Calculations on B1 Cr2 In1 S6 [R-3, rhombohedral] with r2SCAN+rVV10 yield a formation energy from the elements of -0.79 eV/atom.
Calculations on Al2 Cr1 N2 Ti3 [P6_3/mmc, hexagonal] with DFT-r2SCAN yield a formation energy from the elements of -1.08 eV/atom.
As measured, Al1 Cu1 (C2/m) has a formation enthalpy of -9.8 kcal/mol, or -0.212 eV/atom (298 K). With DFT-r2SCAN, we obtain for Al1 Cu1 [P2_13, cubic] a formation energy from the elements of -0.17 eV/atom.
With DFT-r2SCAN, we obtain for Ca3 O5 Ti1 [R-3m, rhombohedral] a formation energy from the elements of -3.19 eV/atom.
Calculations on Ir2 Sn5 Zn3 [P4/mmm, tetragonal] with DFT-r2SCAN yield a formation energy from the elements of 0.05 eV/atom.
With DFT-r2SCAN, we obtain for C2 Mo1 Ta2 [I4/mmm, tetragonal] a formation energy from the elements of -0.55 eV/atom.
Calculations on Cu4 Sn1 Te4 [P-4, tetragonal] with r2SCAN+rVV10 yield a formation energy from the elements of -0.07 eV/atom.
Calculations on YAu4P2F [P1] with r2SCAN+rVV10 yield a formation energy from the elements of -0.96 eV/atom.